Simulation summary

Task: estimate the r2SCAN result for Ho₂ScIr₂Si₃ (Cmcm).
Answer: V/N 18.1 Å^3/atom

Task: estimate the HSEsol result for ordered Mg₀.₇₅Cd₀.₂₅CuP (Pm).
Answer: V/N 14.8 Å^3/atom

Task: estimate the r2SCAN+rVV10 result for Nb4KrF22 (P-1).
Answer: V/N 15.6 Å^3/atom

Q: What does PBEsol give for ScTi5N4 (P-1)?
A: The V/N is 11.6 Å^3/atom.